At the r2SCAN on r2SCAN+rVV10 geometries level, a surface Ge atom (bonded to 3 Ge, and to Mo of the adsorbate; level with the adsorbate-free surface's top heavy atom) beside the adsorbed product of the step Ge-H* + MoO2Cl2 → Ge-MoO2Cl* + HCl on Ge(111), with one H on each top Ge atom (coverage 0.80 per nm²) (remark: the product may have lower forms) shows a ground-state q_Bader(Ge) of -0.15 e and an atoms-in-molecules (AIM) charge on Ge with the core vacancy present and its charge counted of -0.47 e.